MnSb2F12 (P-1), sheet, 1 layer by HSE06 => total magnetic moment per atom 0.33 μB per atom
IrPtAg2 (Pmm2) by PBEsol => total magnetic moment per atom 0.05 μB per atom
Heusler MnFe2Si, (110) surface, 7.8 Å slab by PBEsol (remark: doubtful) => total magnetic moment per atom 0.38 μB per atom
Li2VAlO4 (Pmmn), (100) surface, 6.0 Å film by PBEsol => total magnetic moment per atom 0.25 μB per atom